DFT-PBEsol run on Y3Ir (Cmcm), at 6 GPa finished: density of states N(E) averaged over approximately EF ± 0.2 eV = 1.090 states/eV per atom
MACE-MPA-0 (machine-learned potential) run on NiCu6 (Fmmm, #69) finished: formation energy per atom = 0.04 eV atom⁻¹